Calculated properties

Ti4O5 (space group I4/m) by PBEsol -> formation energy -2.8 eV per atom
Hf2NbTe2 (space group I4/mmm), (001) surface by r²SCAN -> energy of hydrogen adsorption with the regularized-restored SCAN (r²SCAN) functional 0.56 eV, E_ads of OOH (r2SCAN) 4.106 eV, E_ads(H) − E_ads(OOH) (r²SCAN) -3.55 eV
ZrHf2N4 (space group Fd-3m) by HSE06 -> calculated VBM–CBM gap 1.8 eV
BaIn2 (space group Imma), no spin by r²SCAN -> crystal density 6.22 g cm⁻³, E_coh 2.93 eV per atom, DOS at EF 0.184 per eV per atom
Sn2Mg6La (space group C2/m) by r²SCAN -> total magnetic moment per atom 0.0 μB/atom
Re2TaTi (space group Fm-3m) by r²SCAN -> mean atomic volume 16 Å^3/atom
Cd3Cs2Te4 (space group Ibam) by r²SCAN+rVV10 -> compression modulus 20 GPa
AlZn2CuSe4 (space group I-4), Vac_{Se}⁰ by r²SCAN -> change in total supercell magnetisation on introducing a vacancy 0.00 μB
NbGaO4 (space group C2/m) by HSE06 -> formation energy -2.4 eV per atom
In31TiO32 (space group I4mm) by r²SCAN -> compression modulus 91 GPa
ordered Zr0.8Ti0.2C (space group R-3m) by r²SCAN -> compression modulus 234 GPa
AlOs3Si2 (space group P4/mmm) by r²SCAN -> crystal density 14.05 g cm⁻³, energy above the convex hull of competing phases -1 meV atom⁻¹, E_coh 6.65 eV per atom, DOS at EF 0.36 per eV per atom